Nb3B4 in C2/m
functional: HISS
density of states within about 0.4 eV of the Fermi level: 0.237 states/eV per atom

tetragonal Co1 Cu4 Ni3 in #99, neutral nickel on the cobalt site (NiCo), periodic cell with 32 atoms
functional: r²SCAN
density of states within about 0.4 eV of the Fermi level: 0.689 states/eV per atom
spin polarisation near the Fermi level: -55.32 %
net spin moment of the cell: 13.42 μB
largest spin moment on one atom: 2.015 μB

B2 NiMn in #221, rhodium dopant on a nickel site (RhNi), 1 of 16 replaced
functional: r²SCAN+rVV10
density of states within about 0.4 eV of the Fermi level: 0.440 states/eV per atom
spin polarisation near the Fermi level: -27.22 %
net spin moment of the cell: 76.42 μB
largest spin moment on one atom: 3.866 μB

tetragonal Cu5 Pt1 in #123
functional: r²SCAN+SOC
density of states within about 0.4 eV of the Fermi level: 0.380 states/eV per atom

Sr2RuGa3 in P63/mmc, neutral Ru vacancy, 36-atom cell
functional: optB88-vdW
density of states within about 0.4 eV of the Fermi level: 0.631 states/eV per atom

L12 TaCo3, strontium dopant on a tantalum site (SrTa), 1 of 8 replaced
functional: r²SCAN+rVV10
density of states within about 0.4 eV of the Fermi level: 0.946 states/eV per atom

triclinic Au5 Li2 Ni13 in #1, closely spaced dopants
functional: GGA-PBEsol
density of states within about 0.4 eV of the Fermi level: 1.332 states/eV per atom
spin polarisation near the Fermi level: -49.02 %
net spin moment of the cell: 6.065 μB
largest spin moment on one atom: 0.490 μB
interaction energy of the pair (negative for attraction): 0.035 eV

hexagonal Ga1 In1 N2 Sc4 in #187, neutral interstitial nitrogen (N_i), periodic cell with 32 atoms
functional: GGA-PBEsol
density of states within about 0.4 eV of the Fermi level: 0.485 states/eV per atom

tetragonal Nb3 Ru1 in #123, molybdenum dopant on a niobium site (MoNb) (next to 8 Nb), 1 of 24 replaced
functional: r²SCAN+D3(BJ)
density of states within about 0.4 eV of the Fermi level: 0.558 states/eV per atom

trigonal Ge14 Mn1 Ti19 in #149
functional: r²SCAN
density of states within about 0.4 eV of the Fermi level: 0.636 states/eV per atom
spin polarisation near the Fermi level: 3.36 %
largest spin moment on one atom: 3.378 μB

trigonal C4 Nb1 Si1 Ti2 in #156, nitrogen dopant on a carbon site (NC) (next to 3 Si and 1 Ti), 1 of 16 replaced
functional: HSE
density of states within about 0.4 eV of the Fermi level: 0.316 states/eV per atom

rhombohedral As1 La2 Sb1 in #166, phosphorus dopant on an antimony site (PSb), 1 of 7 replaced
functional: GGA-PBEsol
density of states within about 0.4 eV of the Fermi level: 0.211 states/eV per atom

CaY3 in P63/mmc, Ba substituting for Ca, 1 in 6
functional: vdW-DF2
density of states within about 0.4 eV of the Fermi level: 1.813 states/eV per atom

monoclinic Cu2 Hf1 Pd5 in #12, neutral palladium vacancy (VPd) (next to 4 Cu, 2 Hf and 6 Pd), periodic cell with 32 atoms
functional: HSE
density of states within about 0.4 eV of the Fermi level: 0.221 states/eV per atom

rhombohedral Ba2 In1 Pd3 in #166, neutral palladium vacancy (VPd), periodic cell with 24 atoms
functional: GGA-PBEsol
density of states within about 0.4 eV of the Fermi level: 0.580 states/eV per atom

tetragonal Ba1 La1 O5 Ti2 in #123, neutral interstitial lanthanum (La_i), periodic cell with 36 atoms
functional: r²SCAN
density of states within about 0.4 eV of the Fermi level: 0.368 states/eV per atom

orthorhombic Nb1 P1 Rh1 in #62
functional: DFT-LDA
density of states within about 0.4 eV of the Fermi level: 0.629 states/eV per atom

tetragonal Ga9 Y1 Zr2 in #123, niobium dopant on a zirconium site (NbZr), 1 of 4 replaced
functional: r²SCAN
density of states within about 0.4 eV of the Fermi level: 0.383 states/eV per atom

trigonal In3 Ni1 Rh2 Y3 in #157, lutetium dopant on an yttrium site (LuY), 1 of 9 replaced
functional: r²SCAN
density of states within about 0.4 eV of the Fermi level: 0.610 states/eV per atom

tetragonal Ba3 Mg4 Sr1 in #123
functional: HSE
density of states within about 0.4 eV of the Fermi level: 0.830 states/eV per atom

cubic Cu1 Ir7 in #225
functional: GGA-PBEsol
density of states within about 0.4 eV of the Fermi level: 1.184 states/eV per atom

W2MoGe2Si4 in I4mm
functional: r²SCAN
density of states within about 0.4 eV of the Fermi level: 0.136 states/eV per atom

tetragonal Cu1 Rh3 Sc4 in #123
functional: r²SCAN
density of states within about 0.4 eV of the Fermi level: 0.452 states/eV per atom

orthorhombic Ga1 Si3 Y3 in #44, neutral silicon vacancy (VSi) (7-fold site), periodic cell with 35 atoms
functional: r²SCAN
density of states within about 0.4 eV of the Fermi level: 0.511 states/eV per atom